delta-AuSn in P63/mmc, (11-20) surface, 6.5 Å film; LDA (VWN) (remark: doubtful: it includes the strain energy of another functional's geometry); surface energy γ 0.9 J/m2
Hf₂V₂CN₃ in C2/m, #12, (010) slab, 4.6 Å thick film; DFT (r2SCAN) (remark: doubtful: it includes the strain energy of another functional's geometry); surface energy γ 2.9 J/m2
Al₃P₂As in Pmn2₁, #31, (100) slab, 3.9 Å thick film; PET-OMAD-S (machine-learned potential); surface energy γ 0.8 J/m2
TlTaS₃ in Pnma, #62, (010) slab, 5.2 Å thick film; DFT (PBEsol); surface energy γ 0.5 J/m2
IrNiSi₂ in Pmc2₁, #26, (110) slab, 8.7 Å thick film; PW91 (remark: doubtful: it includes the strain energy of another functional's geometry); surface energy γ 1.5 J/m2
CoNiAl2 in P4/mmm, (110) surface, 6.1 Å film; DFT (PBE); surface energy γ 1.8 J/m2
TiPdSi₂ in P2₁/m, #11, (010) slab, 7.0 Å thick film; PW91 (remark: doubtful: it includes the strain energy of another functional's geometry); surface energy γ 1.4 J/m2
ordered In₀.₈Al₀.₂P₀.₆As₀.₄ in R3m, #160, (112̄0) slab, 6.3 Å thick film; PET-OMAD-S+D3(BJ) (machine-learned potential); surface energy γ 1.0 J/m2
ordered Ga₀.₅Al₀.₅As in Pmn2₁, #31, (110) slab, 10.8 Å thick film; DFT (PBEsol); surface energy γ 1.1 J/m2
matlockite-type BaFCl in P4/nmm, #129, (100) slab, 4.3 Å thick film; DFT (PBE) (remark: doubtful: it includes the strain energy of another functional's geometry); surface energy γ 0.3 J/m2
GeSi₂N₄ in P2₁/m, #11, (010) slab, 4.4 Å thick film; DFT (PBE) (remark: doubtful: it includes the strain energy of another functional's geometry); surface energy γ 2.5 J/m2
PtInAl in F4̄3m, #216, (110) slab, 8.8 Å thick film; DFT (PBE); surface energy γ 0.9 J/m2
LiAg2 in P2/m, (001) surface, 13.5 Å film; DFT (PBE) (remark: doubtful: it includes the strain energy of another functional's geometry); surface energy γ 0.6 J/m2
beta-Ga₂O₃, (100) slab, 18.2 Å thick film; DFT (PBEsol) (remark: doubtful: it includes the strain energy of another functional's geometry); surface energy γ 0.7 J/m2
ZrMoTe₈ in P422, #89, (100) slab, 13.1 Å thick film; PET-OMat-S (machine-learned potential); surface energy γ 0.1 J/m2
hcp Cu, (101̄1) slab, 7.9 Å thick film; MEAM (force field); surface energy γ 1.3 J/m2 [measured: Cu (Fm-3m): mean surface energy = 1.73 J/m²]